AuSbO4 (space group C2/c) was studied in PET-OMAD-S (machine-learned potential) (remark: without LO-TO splitting), where its ω_max(Γ) equals 673 cm-1.

BaLi2AlS4 (space group I222) was studied in HSE06, where its theoretical band gap equals 0.0 eV.

cubic MgHfPtZn (space group F-43m) (+1.5% equibiaxial strain in (001), other strain components zero) was studied in optB86b-vdW, where its DOS within ~0.2 eV of EF equals 0.480 states/eV per atom, its average Fermi velocity equals 4.395 10⁵ m/s, its E_strain equals 6.059 meV atom⁻¹ and its average in-plane normal stress (+ tensile, − compressive) equals 3.829 GPa.

Within r2SCAN, OsSi4P4 (space group P1) (-3% uniaxial strain along [010]) is found to have a longest P–X distance (X = first-shell neighbor) of 2.425 angstrom and an average lateral strain of 0.705 %.